(010)-oriented V₂TiO₄ surface [P1̄]
functional: r2SCAN+U+rVV10
surface energy: 1.44 J m-2